Calculated properties

compound & space group & system & method & density of states within about 0.2 eV of the Fermi level [states/eV per atom] & spin polarisation near the Fermi level [%] & largest spin moment on one atom [μB] \\
\hline
O₄TiV & #119 & (001) in-plane biaxial strain of +3.6%, no out-of-plane cell relaxation & r2SCAN meta-GGA & 0.602 & 100 & 0.892 \\